InGa5TeSe3S2 (Cm) by MACE-MPA-0 (machine-learned potential) (remark: doubtful: it includes the strain energy of another functional's geometry) -> InGa₅TeSe₅–InGa₅TeS₅ mixing energy (Cm endmembers as reference) 3.093 meV atom⁻¹
InGa5TeSe2S3 (Cm) by HSE06+D3(BJ) (remark: doubtful: it includes the strain energy of another functional's geometry) -> InGa₅TeSe₅–InGa₅TeS₅ mixing energy (Cm endmembers as reference) 4.149 meV atom⁻¹